First-principles data

Co3PtNi3 in P63/m by hybrid DFT (HSE06) -> magnetic moment per atom 1.27 μ_B/atom
Ca<sub>2</sub>Fe<sub>2</sub>Ge<sub>2</sub>N in C2/m, (010) face, 5.9 Å thin film by hybrid DFT (HSE06) -> magnetic moment per atom 0.82 μ_B/atom
ordered Ba<sub>0.5</sub>Sr<sub>1.5</sub>NiO<sub>4</sub> in Amm2 by DFT (r2SCAN) -> magnetic moment per atom 0.09 μ_B/atom
MnS2 in P63mc, sheet, 4 layers by DFT (LDA) -> magnetic moment per atom 0.88 μ_B/atom
NiWO4 in P2/c by vdW-DF (remark: not the ground state) -> magnetic moment per atom 0.33 μ_B/atom
barium lanthanum iron oxide (BaLaFeO<sub>4</sub>) in I4mm, (100) face, 5.6 Å thin film by HISS -> magnetic moment per atom 0.71 μ_B/atom
Fe<sub>5</sub>Al<sub>6</sub> intermetallic in Immm, (001) face, 17.7 Å thin film by optB86b-vdW -> magnetic moment per atom 0.43 μ_B/atom
CoNiCu<sub>3</sub> intermetallic in I4mm, (110) face, 5.3 Å thin film by hybrid DFT (HSE06) (remark: doubtful: the cells may be in different spin or electronic states, so their differences needn't come from the stated change) -> magnetic moment per atom 0.57 μ_B/atom
RuCoNi<sub>2</sub> intermetallic in R-3m, (10-10) face, 5.1 Å thin film by DFT (PBEsol) -> magnetic moment per atom 0.77 μ_B/atom
barium manganese iron arsenide (BaMnFeAs<sub>2</sub>) in I-4m2, (100) face, 3.9 Å thin film by DFT (PBEsol) -> magnetic moment per atom 1.06 μ_B/atom
triuranium octoxide in P-62m by DFT (PBEsol) -> magnetic moment per atom 0.18 μ_B/atom
Au3Ag6In2, (001) film, about 10 Å thick (on the ordered crystal's own axes), with Co for the outermost Ag by DFT (r2SCAN) -> magnetic moment per atom 0.34 μ_B/atom